Calculated properties

Compound & Space group & Theory & Magnetic moment per atom [μB/atom] \\
\hline
GaFe$_{2}$Y$_{2}$Ge$_{2}$Si & P1, #1 & r²SCAN & 0.63 \\